compound; system; functional; remark; out-of-plane IR intensity per cell [km/mol]
low-cristobalite SiO2(101) (single-silanol coverage: 4.9 nm⁻²); band of the Si-O stretch of OH bonded to Hf and Si (one mode per cell) at the reacting site before the step O-HfI3* + NH3 → O-HfI2(NH2)* + HI (earlier: HfI4 binds at O-H and loses I as HI), 1.6 nm² per periodic cell; rev-vdW-DF2; "not checked against measurements; less sure, as it couples to atoms that were held"; 48
otherwise H-covered 3C-SiC(001)-2×1; band of the Si-H stretch of SiH bonded to two C and Si (one mode per cell) at the reacting site after the step C2H2(g) → C2H2* (at the two atoms of one dimer (bare Si and bare Si)), 1.5 nm² cell; r²SCAN+rVV10; "not checked against measurements; the product may have lower forms"; 16
bare (0001)-oriented Ru; "band of the skeletal bend at N bonded to two C and two Ru (mixed with the antisymmetric Ru-N stretch of N bonded to two C and two Ru; skeletal bend at Ru bonded to N and 9 Ru; the lower in wavenumber of 2 such; one mode per cell) at the reacting site after the step Ti(NMe2)4 → Ti(NMe2)3* + NMe2*, 1.0 nm² per periodic cell"; r²SCAN+rVV10; "not checked against measurements; the product may have lower forms"; 0.1
2×1-reconstructed (100) face of silicon with one hydrogen atom chemisorbed on every dimer atom; "band of the bend of CH bonded to two C (mixed with the C-C stretch of CH bonded to two C; the highest in wavenumber of 7 such; one mode per cell) at the reacting site after the step Si-H* + CoCp2 → Si-C5H5* + CoH(C5H5), 1.2 nm² per periodic cell"; DFT-PBEsol; "not checked against measurements; the product may have lower forms"; 0.1
bare AlN(10-10) surface; "band of the antisymmetric N-C stretch of CH3 bonded to N (the highest in wavenumber of 3 such; one mode per cell) at the reacting site after the step Hf(NMe2)4 → Hf(NMe2)3* + NMe2*, 0.9 nm² per periodic cell"; HSE06-D3(BJ); "not checked against measurements; this method's intensities are noisy here, and weak ones by twofold or more; the product may have lower forms"; 7.5
amorphous HfO2 with a surface OH density of 6.7 nm⁻²; "band of the O-H stretch of weakly hydrogen-bonded OH bonded to two Hf (the higher in wavenumber of 2 such; one mode per cell) at the reacting site before the step O-HfCl3* + H2O → O-HfCl2(OH)* + HCl (earlier: HfCl4 binds at O-H and loses Cl as HCl), 1.2 nm² per periodic cell"; rev-vdW-DF2; "not checked against measurements; one small patch, and a learned potential made the glass"; 1.5
amorphous InGaZnO4 with a surface OH density of 6.9 nm⁻²; "band of the C-C stretch of CH3 bonded to C (mixed with the skeletal bend at SiH2 bonded to N and O; bend of OH bonded to Ga and In; the 3rd highest in wavenumber of 3 such; one mode per cell) at the reacting site before the step O-H* + O-SiH2(NHtBu)* → (O)2SiH2* + tBuNH2 (earlier: SiH2(NHtBu)2 binds at O-H and loses NHtBu as tBuNH2), 1.2 nm² per periodic cell"; r²SCAN+rVV10; "not checked against measurements; one small patch, and a learned potential made the glass"; 24
bare (110)-oriented Mo; "band of the C-O stretch of O bonded to C and two Mo (the higher in wavenumber of 2 such; one mode per cell) at the reacting site after the step CoCp(CO)2 → Co(C5H5)(CO)* + CO*, 1.1 nm² per periodic cell"; rev-vdW-DF2; "not checked against measurements; the product may have lower forms"; 13